Computed values

| Compound | Space group | Method | Result |
|---|---|---|---|
| Rb₂AuBr | Cmcm, orthorhombic | PET-MAD-S 1.6 (machine-learned potential) | Hill-averaged shear modulus G_H 7.55 GPa; E_Hill 18.98 GPa; Poisson's ratio (Voigt–Reuss–Hill average) 0.257; longitudinal wave velocity of the polycrystalline aggregate 2.209 km s⁻¹; polycrystalline transverse sound velocity 1.263 km s⁻¹; Debye temperature (elastic) 122.9 K |
| In₃Ga₂Al₂As₇ | R3m, rhombohedral | PBEsol | Hill-averaged shear modulus G_H 33.36 GPa; E_Hill 85.03 GPa; elastic stiffness constant C11 112.4 GPa; elastic stiffness constant C12 39.86 GPa; elastic stiffness constant C13 34.25 GPa; elastic stiffness constant C33 124.3 GPa |
| BaWS₄ | I4₁/a, tetragonal | PET-MAD-S 1.6 (machine-learned potential) | Hill-averaged shear modulus G_H 9.79 GPa; E_Hill 26.74 GPa; elastic stiffness constant C11 51.16 GPa; elastic stiffness constant C12 26.53 GPa; elastic stiffness constant C13 24.54 GPa; elastic stiffness constant C33 46.50 GPa |
| ordered SrAg₄Zn₀.₅Hg₀.₅ | P6̄m2, hexagonal | PET-OMat-S (machine-learned potential) | Hill-averaged shear modulus G_H 18.76 GPa; E_Hill 50.65 GPa; elastic stiffness constant C11 75.74 GPa; elastic stiffness constant C12 38.90 GPa; elastic stiffness constant C13 46.71 GPa; elastic stiffness constant C33 98.76 GPa |
| SrAu₂Te₂ | I4/mmm, tetragonal | PET-OMAD-S (machine-learned potential) | Hill-averaged shear modulus G_H 17.06 GPa; E_Hill 46.50 GPa; elastic stiffness constant C11 87.01 GPa; elastic stiffness constant C12 33.36 GPa; elastic stiffness constant C13 44.65 GPa; elastic stiffness constant C33 90.76 GPa |
| Al4As3Bi | Amm2 | PBEsol | Hill-averaged shear modulus G_H 33.75 GPa; E_Hill 85.75 GPa; Poisson's ratio (Voigt–Reuss–Hill average) 0.271; longitudinal wave velocity of the polycrystalline aggregate 4.875 km s⁻¹; polycrystalline transverse sound velocity 2.734 km s⁻¹ |
| CaSn2Bi | P4/mmm | MACE-MPA-0 (machine-learned potential) | Hill-averaged shear modulus G_H 13.91 GPa; E_Hill 37.35 GPa; elastic stiffness constant C11 53.75 GPa; elastic stiffness constant C12 31.15 GPa; elastic stiffness constant C13 33.77 GPa; elastic stiffness constant C33 50.42 GPa |
| In₃AuBi₄ | I4̄2m, tetragonal | PET-OMAD-S (machine-learned potential) | Hill-averaged shear modulus G_H 3.67 GPa; E_Hill 10.67 GPa; elastic stiffness constant C11 41.27 GPa; elastic stiffness constant C12 37.16 GPa; elastic stiffness constant C13 38.03 GPa; elastic stiffness constant C33 44.12 GPa |
| TiAuAl | Immm, orthorhombic | MACE-MPA-0 (machine-learned potential) | Hill-averaged shear modulus G_H 47.54 GPa; E_Hill 125.3 GPa; energy per atom referenced to the F4̄3m structure -109.9 meV/atom; Poisson's ratio (Voigt–Reuss–Hill average) 0.317; longitudinal wave velocity of the polycrystalline aggregate 4.413 km s⁻¹; polycrystalline transverse sound velocity 2.282 km s⁻¹ |
| CsTlPb₂Cl₆ | R3, rhombohedral | PET-MAD-S 1.6 (machine-learned potential) | Hill-averaged shear modulus G_H 5.13 GPa; E_Hill 14.19 GPa; elastic stiffness constant C11 32.05 GPa; elastic stiffness constant C12 22.00 GPa; elastic stiffness constant C13 16.47 GPa; elastic stiffness constant C33 20.10 GPa |
| CsRb3TlBr5 | P1 | MACE-MPA-0 (machine-learned potential) | Hill-averaged shear modulus G_H 6.13 GPa; E_Hill 15.70 GPa; maximum phonon frequency at Γ (simulation cell) 98.05 cm⁻¹; excess enthalpy over a mechanical mixture of I4 Cs₄TlBr₅ and I4 Rb₄TlBr₅ 3.269 meV/atom; Poisson's ratio (Voigt–Reuss–Hill average) 0.280; longitudinal wave velocity of the polycrystalline aggregate 2.301 km s⁻¹ |
| CdSn₃S₄ | P4/mmm, tetragonal | PET-OMat-S (machine-learned potential) | Hill-averaged shear modulus G_H 23.62 GPa; E_Hill 61.99 GPa; elastic stiffness constant C11 86.88 GPa; elastic stiffness constant C12 53.92 GPa; elastic stiffness constant C13 22.89 GPa; elastic stiffness constant C33 121.9 GPa |